DFT results

| crystal | system | functional | remark | result |
|---|---|---|---|---|
| monoclinic O2Zr | Fe_Zr center, +2 charge state, S = 3, near-C1 symmetry | HSE06 | - | net spin on all the Fe atoms 3.62 electrons; net spin on all the O atoms 2.42 electrons; net spin on all the Zr atoms -0.04 electrons |
| m-HfO2 | Fe_Hf center, -2 charge state, S = 2, near-C1 symmetry | r2SCAN on HSE06 geometries | - | net spin on all the Fe atoms 3.69 electrons; net spin on all the Hf atoms 0.02 electrons; net spin on all the O atoms 0.29 electrons |
| diamond cubic Si | Fe_Si center, q = -1, S = 5/2, approximately T_d symmetry | HSE06 | - | net spin on all the Fe atoms 3.85 electrons; net spin on all the Si atoms 1.15 electrons |
| bixbyite In2O3 | Fe_In center, charge state +1, S = 2, In site with 6 O neighbors at 2.19 Å on average, approximate C2 symmetry | HSE06 | - | net spin on all the Fe atoms 3.77 electrons; net spin on all the In atoms 0.04 electrons; net spin on all the O atoms 0.19 electrons |
| rutile O2Ti | Fe_Ti center, +1 charge state, S = 3/2, near-C2v symmetry | HSE06 | this charge is never the stable one; the ground state is unsure | net spin on all the Fe atoms 2.84 electrons; net spin on all the O atoms 0.14 electrons; net spin on all the Ti atoms 0.02 electrons |
| hexagonal GaN | (H_i–Fe_Ga) defect complex, charge state 0, S = 2, approximately Cs symmetry | r2SCAN on HSE06 geometries | - | net spin on all the Fe atoms 3.47 electrons; net spin on all the Ga atoms 0.08 electrons; net spin on all the H atoms 0.01 electrons; net spin on all the N atoms 0.44 electrons |